DFT results

When orthorhombic Ba6Na2CdIn3 (Immm) is calculated with HSE06 (remark: doubtful: it includes the strain energy of another functional's geometry), the enthalpy of formation is -0.3 eV/atom. When cubic SnSTe (F-43m) is calculated with PBEsol, the enthalpy of formation is -0.3 eV/atom. When tetragonal InGa6As7 (I-4m2) is calculated with PBEsol, the enthalpy of formation is -0.3 eV/atom. We ran optB88-vdW on PdSnSe3 (C2/m) and found that its enthalpy of formation is -0.3 eV/atom. We ran LDA on orthorhombic Hg4S3Te (Pmn21) (remark: doubtful: it includes the strain energy of another functional's geometry) and found that its enthalpy of formation is -0.2 eV/atom. We ran PBEsol on rhombohedral NaF3 (R-3m) and found that its enthalpy of formation is -1.3 eV/atom. When monoclinic ZrSnBr8 (P2) is calculated with r²SCAN-L (remark: doubtful: it includes the strain energy of another functional's geometry), the enthalpy of formation is -1.3 eV/atom. We ran HSE06 on orthorhombic Fe3PtB2 (Fmm2) and found that its enthalpy of formation is -0.2 eV/atom. When triclinic InAsSSe3 (P1) is calculated with AM05, the enthalpy of formation is -0.2 eV/atom. We ran rev-vdW-DF2 on triclinic KSnSe2S (P-1) (remark: doubtful: it includes the strain energy of another functional's geometry) and found that its enthalpy of formation is -0.7 eV/atom. When Mn4CP (I422) is calculated with PBEsol, the enthalpy of formation is -0.1 eV/atom. We ran TM on KAgAsCl6 (C2) and found that its enthalpy of formation is -0.9 eV/atom.